Computed values

B2GP-PLYP-D3(BJ)//ωB97X-D3(BJ) run on the gas-phase dissociative electron attachment e⁻ + WF5(OiPr) → WF5 + OiPr⁻ (remark: not checked against measurements) finished: thermochemical threshold at 0 K = 2.48 eV